Formula & Space group & System & Theory & Remark & Result \\
\hline
CoPt3 & C2/m & +2.4% biaxial strain in the (001) plane & DFT (r2SCAN) & without LO-TO splitting & maximum zone-center phonon frequency (no LO-TO splitting) 198 cm-1 \\
BeZn3S4 & P-4m2 & - & MACE-MPA-0+D3(BJ) (machine-learned potential) & without LO-TO splitting & maximum zone-center phonon frequency (no LO-TO splitting) 544 cm-1 \\
Mg3ZnSTe3 & Pmm2 & - & hybrid DFT (HSE06) & - & calculated energy band gap 2.48 eV \\
Sr2IrCuN2 & Pmmm & - & DFT (r2SCAN) & without LO-TO splitting & maximum zone-center phonon frequency (no LO-TO splitting) 853 cm-1 \\